Within a mean-field microkinetic model on r2SCAN+rVV10//rev-vdW-DF2 (worse than guessing on published processes), RhH(CO)4 + O2 + CH3OH thermal ALD of Rh on an Rh(111) substrate, reactants dosed in the order listed (doses: 10 Pa for 2 s then 100 Pa for 10 s then 100 Pa for 10 s, with 5 s purges) (remark: this model missed its lab check; the model has no sink for the precursor's carbon, so any that stays limits growth; the slab's lower magnetic state isn't used; unlimited, CVD-like growth from an endless supply of gas, with solid C favoured) is found to have a net Rh growth per cycle (200 °C) of 640 atoms/nm², a net Rh growth per cycle (300 °C) of 73000 atoms/nm² and a net Rh growth per cycle (400 °C) of 140000 atoms/nm².